Computed values

According to EAM (force field), Fe2AgMg3 (space group P4/mmm) has a volume of 17.6 Å³/atom.
At the DFT-LDA level, chalcopyrite zinc silicon phosphide (space group I4̄2d, tetragonal) (+1.6% equibiaxial strain in (001)) shows a mean electron effective mass of 0.37 m_e. Measurements on unstrained ZnSiP2 (I-42d) find an electron mass of 0.11 m_e.
According to GGA-PBEsol, YRh₂GaGe (space group P4/nmm, tetragonal) (at the lattice parameters of YRh₂GaSi) has a bulk modulus of 176 GPa.
At the GGA-PBEsol level, LaCdIn₅ (space group P4/mmm, tetragonal) shows a formation energy of -0.26 eV/atom.